Task: estimate the r2SCAN meta-GGA result for the (V_O–Hf_Si) defect complex in α-quartz SiO2.
Answer: (0/-) charge transition level above the VBM 6.15 eV

Q: What does HSE06 hybrid DFT give for the N_S defect in ScInS3 (space group Cmc2_1, No. 36) (Wyckoff position 4a (0, 0.39, 0.68)) (remark: further charges may be stable)?
A: The (0/-) charge transition level above the VBM is 0.41 eV and the (0/-) charge transition level below the CBM is 2.26 eV.

Task: estimate the r2SCAN meta-GGA result for the (V_S–C_S) defect complex in 2H-WS2 (space group P6_3/mmc, No. 194).
Answer: (0/-) charge transition level above the VBM 0.83 eV

Q: What does HSE06 hybrid DFT give for the V_Tm defect in Tm2Ti2O7 (space group Fd-3m, No. 227) (remark: further charges may be stable; 4f levels left out)?
A: The (3+/2+) charge transition level above the VBM is 0.97 eV, the (3+/2+) charge transition level below the CBM is 3.44 eV, the (2+/0) charge transition level above the VBM is 1.07 eV, the (2+/0) charge transition level below the CBM is 3.34 eV, the (0/3-) charge transition level above the VBM is 1.10 eV and the (0/3-) charge transition level below the CBM is 3.31 eV.